crystal & symmetry & theory & remark & m$_{e}$* [mₑ] \\
\hline
In$_{4}$Au$_{3}$AgO$_{8}$ & R$\bar{3}$m & DFT-r2SCAN & - & 0.55 \\
Sc$_{4}$YN$_{5}$ & I4/m & MS2 & doubtful & 0.22 \\